[PBE0-D3(BJ)//ωB97X-D3(BJ)] intermediate in the gas-phase exchange of ligands between Al(CH3)2Cl and Al(C2H5)3 to give Al(C2H5)(CH3)2 and Al(C2H5)2Cl, singlet, with both the old and the new bonds (remark: not checked against measurements): enthalpy at 298 K relative to the separated reactants = -106.9 kJ/mol